Simulation summary

[r²SCAN] Y6Se5S (space group C2/m): width of hyperbolic range = 0.00 eV, mean interband ε2 from 800 to 2500 nm = 45
[r²SCAN] Rh3NbTa2 (space group Pmma): width of hyperbolic range = 0.00 eV, mean interband ε2 from 800 to 2500 nm = 58